Calculated properties

Crystal & Symmetry & Case & experimental value & Functional & Remark & γ_surf [J m-2] \\
\hline
SnGe2N4 (010) & P2_1/m & 6.4 Å thick film & - & SCAN & doubtful: it includes the strain energy of another functional's geometry & 1.89 \\
AlGaPSb (11-20) & R3m & 6.1 Å thick film & - & PET-MAD-S 1.6 (machine-learned potential) & - & 0.71 \\
tetragonal MoSi2 (001) & - & 15.7 Å thick film & - & PET-OMat-S (machine-learned potential) & - & 2.12 \\
ZrO2 (100) & P4_2/nmc & 7.2 Å thick film & ZrO2 (tetragonal, P42/nmc): mean surface energy 0.9 J/m² (nanostructure, surface enthalpy, nanocrystalline samples, area from XRD crystallite size, oxide melt solution calorimetry) & r2SCAN meta-GGA & - & 1.20 \\
VTiSi4 (010) & Amm2 & 3.5 Å thick film & - & GGA-PBEsol & - & 2.30 \\
AlGa2NP2 (010) & Cm & 5.5 Å thick film & - & PET-MAD-S 1.6 (machine-learned potential) & - & 0.98 \\
thortveitite-type In2Ge2O7 & C2/m & (110) surface, 16.0 Å film & - & GGA-PBE & - & 0.77 \\
rutile VO2 (100) & - & 4.6 Å thick film & - & GGA-PBEsol & doubtful & 0.91 \\
Na2BrCl & P4/mmm & (110) surface, 11.5 Å film & - & GGA-PBEsol & - & 0.14 \\
HgCd2S2Se (11-20) & P3m1 & 4.3 Å thick film & - & PET-OMAD-S (machine-learned potential) & - & 0.27 \\
TiHf2C3 (001) & I4/mmm & 13.5 Å thick film & - & GGA-PBEsol & - & 1.83 \\
NiMn2O3 (10-10) & P-3m1 & 8.0 Å thick film & - & GGA-PBEsol & doubtful & 0.70 \\